Calculated properties

Within rev-vdW-DF2, MoOBr₂(ad) → MoBr₂(ad) + O(ad) on β-Mo₂N(001) (Mo/N-terminated) (remark: this method puts whole depositions too far uphill) is found to have a ΔE_rxn (species adsorbed separately) of 0.21 eV.